DFT results

We ran DFT-PBEsol on Ga2Al2P3As (Amm2) (+3.6% shear, axes [001] and [010]) and found that its lowest ω_opt(Γ) (< 0 if imaginary) is 65.96 cm^-1.
When Sc3In2N5 (Immm) is calculated with DFT-PBEsol, the lowest ω_opt(Γ) (< 0 if imaginary) is 111.8 cm^-1.
When Tl3ClBr2 (P-6m2) (+1.12% shear, axes [0001] and [1-100]) is calculated with DFT-PBEsol, the strain-induced change in total energy is 0.171 meV/atom and the shear stress τ is 0.146 GPa.
We ran DFT-r2SCAN on TiWO5 (Pmn2_1) and found that its ΔH_f is -2.65 eV/atom.
We ran DFT-r2SCAN on Fe3CoNi2 (Pmmm) (at 7.5 GPa) and found that its net spin moment is 1.90 μ_B/atom.
We ran DFT-PBEsol on RhCo (R-3m) (at 4.5 GPa) and found that its net spin moment is 1.04 μ_B/atom.
We ran DFT-PBEsol on Nb2C (P-3m1) (+2.25% shear, axes [11-20] and [0001]) and found that its D(E) averaged from about 0.2 eV below to about 0.2 eV above E_F is 0.460 states/eV per atom.
We ran MEAM (force field) on NiCu4 (C2/m) (under biaxial strain of -0.5% in the (100) plane) and found that its average volume per atom is 11.6 Å³ per atom.
We ran DFT-PBEsol on CSi2 (P3m1) and found that its average volume per atom is 12.6 Å³ per atom.
When Ge2BiSb3Se8 (C222) is calculated with MACE-MPA-0 (machine-learned potential), the average volume per atom is 27.1 Å³ per atom.
We ran PET-OMAD-S (machine-learned potential) on GeS (R3m) and found that its lowest ω_opt(Γ) (< 0 if imaginary) is 116.0 cm^-1.
We ran MACE-MPA-0 (machine-learned potential) on HfNbGe2O8 (I-4) and found that its lowest ω_opt(Γ) (< 0 if imaginary) is 140.9 cm^-1.